Simulation summary

Task: estimate the ωB97M-V//r²SCAN+rVV10 result for the etch reaction ZnO(s) + 2 HCl(g) + TMEDA(g) → ZnCl2(TMEDA)(g) + H2O(g) (TMEDA = tetramethylethylenediamine) of ZnO bulk phase (space group P63mc) (remark: only r2SCAN+rVV10 has a lab check's verdict).
Answer: overall energy of reaction per atom etched -1.91 eV

Q: What does HSE06-D3(BJ)//r²SCAN+rVV10 give for the reaction Al* + 3 F* + C2H6(g) → AlF2(C2H5)(g) + HF(g) at the added Al atom (originally bonded to 5 F) on α-AlF3(01-12) carrying one AlF3 adspecies (1.92 nm² supercell) (remark: r2SCAN+rVV10 missed its lab check on which materials etch)?
A: The overall energy of reaction per atom etched is 4.92 eV.

Q: What does rev-vdW-DF2//r²SCAN+rVV10 give for the reaction Hf* + 4 F* + 2 PMe3(g) → Hf vacancy + HfF4(PMe3)2(g) at a top Hf atom (originally bonded to 6 F) on amorphous-state HfF4 (1.39 nm² supercell) (remark: not checked against measurements; one site of one small amorphous model)?
A: The overall energy of reaction per atom etched is 0.72 eV.

Q: What does ωB97M-V//r²SCAN+rVV10 give for the reaction Zn* + 2 Cl* + CO(g) → Zn vacancy + ZnCl2(CO)(g) at a top Zn atom (originally bonded to 4 Cl) on (100) facet of δ-ZnCl2 (1.82 nm² supercell) (remark: not checked against measurements)?
A: The overall energy of reaction per atom etched is 2.37 eV.

Q: What does r²SCAN+rVV10 give for the etch reaction 1/2 In2O3(s) + 3 CF3COOH(g) → In(CF3COO)3(g) + 1.5 H2O(g) of In2O3 bulk phase (space group Ia-3)?
A: The overall energy of reaction per atom etched is 0.41 eV.

Task: estimate the RPBE//r²SCAN+rVV10 result for the etch reaction ZrF4(s) + 2 NH3(g) → ZrF2(NH2)2(g) + 2 HF(g) of ZrF4 bulk phase (space group C2/c) (remark: only r2SCAN+rVV10 has a lab check's verdict).
Answer: overall energy of reaction per atom etched 2.92 eV

Q: What does RPBE//r²SCAN+rVV10 give for the etch reaction ZrF4(s) + 4 H2(g) → ZrH4(g) + 4 HF(g) of bulk ZrF4 (space group C2/c) (remark: only r2SCAN+rVV10 has a lab check's verdict)?
A: The overall energy of reaction per atom etched is 9.50 eV.

Task: estimate the r²SCAN+rVV10 result for the reaction Zr* + 4 F* + 3 CH3OH(g) → Zr vacancy + ZrF(OCH3)3(g) + 3 HF(g) at a top Zr atom (originally bonded to already come out onto the surface, 6.4 Å from its site, and has 6 F) on fluorinated m-ZrO2(-111) with 18.0 F/nm² (rebuilt surface structure, A_cell = 1.33 nm²) (remark: this method missed its lab check on which materials etch; the surface has many rebuilt forms, and lower ones may exist; the surface is metastable, as it has a lower form).
Answer: overall energy of reaction per atom etched 3.89 eV

Task: estimate the rev-vdW-DF2//r²SCAN+rVV10 result for the reaction Hf* + 4 F* + 4 SiI4(g) → Hf vacancy + HfI4(g) + 4 SiFI3(g) at a top Hf atom (originally bonded to 5 F and 1 O) on amorphous HfO2 surface with an F coverage of 6.7 nm⁻² (1.19 nm² supercell) (remark: r2SCAN+rVV10 missed its lab check on which materials etch; one patch of a glass that a learned potential made; the surface is metastable, as it has a lower form).
Answer: overall energy of reaction per atom etched 2.83 eV

Task: estimate the rev-vdW-DF2//r²SCAN+rVV10 result for the etch reaction GaF3(s) + HNMe2(g) → GaF2(NMe2)(g) + HF(g) of bulk GaF3 (space group R-3c) (remark: only r2SCAN+rVV10 has a lab check's verdict).
Answer: overall energy of reaction per atom etched 2.40 eV

Q: What does RPBE//r²SCAN+rVV10 give for the etch reaction FeCl2(s) + PMe3(g) → FeCl2(PMe3)(g) of bulk FeCl2 (space group C2/m) (remark: only r2SCAN+rVV10 has a lab check's verdict)?
A: The overall energy of reaction per atom etched is -0.39 eV.

Task: estimate the rev-vdW-DF2//r²SCAN+rVV10 result for the reaction Sr* + 2 F* + 2 Hacac(g) → Sr vacancy + Sr(acac)2(g) + 2 HF(g) at a top Sr atom (originally bonded to 7 F) on (111) surface of SrF2 (1.29 nm² supercell) (remark: r2SCAN+rVV10 missed its lab check on which materials etch).
Answer: overall energy of reaction per atom etched 5.40 eV

Q: What does RPBE//r²SCAN+rVV10 give for the etch reaction ZnF2(s) + CH3OH(g) → ZnF(OCH3)(g) + HF(g) of bulk ZnF2 (space group P42/mnm) (remark: only r2SCAN+rVV10 has a lab check's verdict)?
A: The overall energy of reaction per atom etched is 1.66 eV.

Q: What does ωB97M-V//r²SCAN+rVV10 give for the reaction Ag* + Cl* + HNMe2(g) → Ag vacancy + Ag(NMe2)(g) + HCl(g) at a top Ag atom (originally bonded to 4 Cl) on (100) surface of AgCl (1.81 nm² supercell) (remark: r2SCAN+rVV10 missed its lab check on which materials etch; the whole slab distorted, so it may not be the real surface)?
A: The overall energy of reaction per atom etched is 5.04 eV.

Task: estimate the rev-vdW-DF2//r²SCAN+rVV10 result for the reaction Y* + 3 F* + 2 SiCl4(g) → Y vacancy + YFCl2(g) + 2 SiFCl3(g) at a top Y atom (originally bonded to 8 F) on (010) surface of YF3 (1.66 nm² supercell) (remark: r2SCAN+rVV10 missed its lab check on which materials etch).
Answer: overall energy of reaction per atom etched 4.81 eV

Task: estimate the r²SCAN+rVV10 result for the etch reaction ScF3(s) + 2 Hacac(g) → ScF(acac)2(g) + 2 HF(g) of ScF3 bulk phase (space group Pm-3m).
Answer: overall energy of reaction per atom etched 2.56 eV

Q: What does HSE06-D3(BJ)//r²SCAN+rVV10 give for the reaction Al* + 3 F* + 3 HNMe2(g) → Al vacancy + Al(NMe2)3(g) + 3 HF(g) at a top Al atom (originally bonded to 4 F and 2 O) on amorphous-state AlOF (rebuilt surface structure, A_cell = 1.39 nm²) (remark: r2SCAN+rVV10 missed its lab check on which materials etch; one site of one small amorphous model)?
A: The overall energy of reaction per atom etched is 8.26 eV.

Q: What does RPBE//r²SCAN+rVV10 give for the etch reaction NiCl2(s) + 2 CF3COOH(g) → Ni(CF3COO)2(g) + 2 HCl(g) of NiCl2 bulk phase (space group R-3m) (remark: only r2SCAN+rVV10 has a lab check's verdict; another spin state is close in energy)?
A: The overall energy of reaction per atom etched is 1.69 eV.

Task: estimate the r²SCAN+rVV10 result for the reaction In* + 3 F* + 2 HCl(g) → In vacancy + InFCl2(g) + 2 HF(g) at a top In atom (originally bonded to 6 F) on (01-12) surface of InF3 (1.17 nm² supercell) (remark: this method missed its lab check on which materials etch).
Answer: overall energy of reaction per atom etched 3.82 eV

Task: estimate the r²SCAN+rVV10 result for the reaction Cu* + Cl* + NH3(g) → Cu vacancy + Cu(NH2)(g) + HCl(g) at a top Cu atom (originally bonded to 3 Cl) on (110) surface of CuCl (1.60 nm² supercell) (remark: this method missed its lab check on which materials etch; the whole slab distorted, so it may not be the real surface).
Answer: overall energy of reaction per atom etched 4.58 eV

Q: What does r²SCAN+rVV10 give for the reaction Al* + 3 F* + Hacac(g) → Al vacancy + AlF2(acac)(g) + HF(g) at a top Al atom (originally bonded to 2 O and 2 F) on amorphous Al2O3 surface with an F coverage of 7.2 nm⁻² (1.11 nm² supercell) (remark: this method missed its lab check on which materials etch; one patch of a glass that a learned potential made; the surface is metastable, as it has a lower form)?
A: The overall energy of reaction per atom etched is 2.13 eV.

Task: estimate the HSE06-D3(BJ)//r²SCAN+rVV10 result for the reaction Hf* + 4 F* + 3 Hhfac(g) → Hf vacancy + HfF(hfac)3(g) + 3 HF(g) at a top Hf atom (originally bonded to 6 F) on amorphous-state HfOF2 (1.39 nm² supercell) (remark: r2SCAN+rVV10 missed its lab check on which materials etch; one site of one small amorphous model).
Answer: overall energy of reaction per atom etched 2.09 eV

Task: estimate the ωB97M-V//r²SCAN+rVV10 result for the etch reaction MgF2(s) + DME(g) → MgF2(DME)(g) (DME = 1,2-dimethoxyethane) of MgF2 bulk phase (space group P42/mnm) (remark: only r2SCAN+rVV10 has a lab check's verdict).
Answer: overall energy of reaction per atom etched 2.42 eV

Q: What does ωB97M-V//r²SCAN+rVV10 give for the reaction Sn* + 4 CH3COOH(g) → Sn vacancy holding 4 H + Sn(CH3COO)4(g) at a top Sn atom (originally bonded to 5 O) on pristine rutile SnO2(110) (1.29 nm² supercell) (remark: r2SCAN+rVV10 missed its lab check on which materials etch; sensitive to the slab's thickness)?
A: The overall energy of reaction per atom etched is -2.13 eV.

Task: estimate the RPBE//r²SCAN+rVV10 result for the reaction La* + 3 F* + THF(g) → La vacancy + LaF3(THF)(g) at a top La atom (originally bonded to 9 F) on (0001) surface of LaF3 (1.33 nm² supercell) (remark: not checked against measurements).
Answer: overall energy of reaction per atom etched 2.36 eV